Calculated properties

A (112)-oriented surface of FeYB2 (Pnma, #62) was studied in r²SCAN, where its work function φ equals 3.49 eV. ordered Hg0.45Cd0.45Zn0.1Te0.2S0.8 (P-4, #81) was studied in Slack's formula on r2SCAN+rVV10's elastic constants, where its Slack-model lattice thermal conductivity κ_L at room temperature equals 0.2 W/mK. Mo2PtO8 (C2/c, #15) was studied in HSE, where its enthalpy of formation equals -1.42 eV per atom. Tl2Hf8C7 (R-3m, #166) was studied in r2SCAN+rVV10, where its net spin moment equals 0.00 μ_B/atom. Within r²SCAN, a (112)-oriented surface of PtTm2 (Pnma, #62) is found to have a work function φ of 3.49 eV. ordered W0.5Mo0.5Se0.5S1.5 (Pnma, #62) was studied in r²SCAN, where its shear modulus G equals 29 GPa and its Young's modulus equals 70 GPa. Within HSE, BiBaTlTeO6 (F-43m, #216) is found to have a calculated band-gap energy of 2.47 eV. ordered Rb0.5Na0.5CaReO5 (P4/nmm, #129) was studied in r²SCAN, where its bulk modulus equals 44 GPa.